Computed values

ferroelectric t-BaTiO3(001) (P4mm) between (001)-oriented chromium plates with no voltage across them, 17-cation-layer film, TiO2 termination, bcc-Cr strained to the film lattice, abrupt monodomain model by r2SCAN+rVV10 (remark: not checked against measurements; carriers spilled into the film in r2SCAN+rVV10, so barriers and fields reflect a pinned band edge, not the interface) -> zero-field polarization Pz of the local structure in the middle of the film 24.9 μC/cm²
cubic Al3Sc (Pm-3m, #221), suspended (111)-oriented film, 1.89 nm in thickness,, slab of 8 atomic layers, ordered F adlayer (3.5 atoms/nm²) on the top surface, 300 K, transport along [1-21] by PBEsol on rescaled r2SCAN geometries (remark: not checked against measurements) -> conductance per unit width in the ballistic limit 7.83 G₀/nm, ballistic conductance per unit cross-sectional area 0.322 ×10¹⁵ S/m², ballistic conductance per unit area relative to bulk 0.569, conductivity ratio σ/σ_bulk assuming equal, constant relaxation times 0.302, ballistic conductance normalized to the clean-film value in the same crystallographic direction 0.869
gas-phase dissociative electron attachment e⁻ + Mg(vinyl)Cl → Mg(vinyl)⁻ + Cl by r2SCAN-D4//ωB97X-D3(BJ) (remark: not checked against measurements) -> thermodynamic threshold energy at 0 K 3.96 eV
all-amorphous HfO2-on-InGaZnO4 stack, Hf atom (bonded to 4 O at 1.95 to 2.01 Å and 1 F at 2.30 Å; bonded to the added F; 1.4 Å into the amorphous HfO2 from the interface) at an O vacancy with added F (charge +1; 0.8 Å into the amorphous InGaZnO4 from the interface) in a stack by HSE06 ΔSCF (remark: atoms' shifts narrowly missed their lab check; one small model of the interface; includes a wider rearrangement of the stack; atoms move off their sites; the frozen core made Hf's shifts 21% too large in test molecules) -> Hf 4f CLS vs. the same atom with the defect absent 0.37 eV
corundum-type Ga2O3, substitutional As impurity at the Ga site, neutral charge state, isotropic average by HSE06 (partly with r2SCAN force constants) + T-matrix and Boltzmann transport (remark: the same calculation in r2SCAN missed its lab check; may not be converged in the phonon mesh) -> 300 K lattice thermal conductivity at a defect density of 1E17 cm-3 14.7 W/mK, lattice component of the thermal conductivity at 300 K with 1 × 10¹⁸ defects per cm³ 14.7 W/mK, κph (T = 300 K, n_def = 1 × 10¹⁹ cm⁻³) 14.3 W/mK, lattice thermal conductivity κL (300 K, 1e20 defects/cm³) 12.4 W/mK, κph (T = 300 K, n_def = 1 × 10²¹ cm⁻³) 7.43 W/mK
atomic O adsorbed on Ni-terminated δ-Ni2Si(100) (axes b < a < c) by rev-vdW-DF2 (remark: this method missed its lab check) -> formation energy w.r.t. H2O(g) + H2(g) -0.27 eV
amorphous InGaZnO4 with a low mass density of 5.24 g cm⁻³, Ga atom (bonded to 4 O at 1.81 to 1.89 Å) (the highest in coupling of 3 such), pristine, quenched model 1 by r2SCAN with semicore states (remark: such values missed their lab check; a learned potential made the glass; the sign means little, as η is near 1) -> nuclear quadrupole coupling constant C_Q of ⁷¹Ga -21.5 MHz
Ti3AlC(001)/m-HfO2(001)/Ti3AlC(001) stack with an interstitial C, in the outermost electrode plane at interface 1, 7.5×10¹³ cm⁻² by DFT (PBEsol) (remark: one site in one model; not checked against measurements) -> formation energy at the electrode's Fermi level (against graphite) -1.17 eV